Calculated properties

gaseous InMe2(nBu) (name: butyldimethylindium) was studied in G0W0@ωB97X-D3(BJ)//ωB97X-D3(BJ) (remark: not checked against measurements), where its IE of occupied level 2, numbered from the top with degenerate levels merged equals 9.2 eV, its IE of occupied level 3, numbered from the top with degenerate levels merged equals 11.7 eV, its IE of occupied level 4, numbered from the top with degenerate levels merged equals 12.2 eV, its IE of occupied level 5, numbered from the top with degenerate levels merged equals 12.7 eV, its IE of occupied level 6, numbered from the top with degenerate levels merged equals 13.5 eV and its IE of occupied level 7, numbered from the top with degenerate levels merged equals 14.0 eV.